Crystal  Space group  Method  Interband ε2 (0.5 eV)  Interband ε2 (0.75 eV)  Interband ε2 (1 eV)  Interband ε2 (1.25 eV)  Interband ε2 (1.5 eV)  Interband ε2 (2 eV)
Ca3Ag2InAl6  R-3m  r²SCAN  85  53  35  28  24  20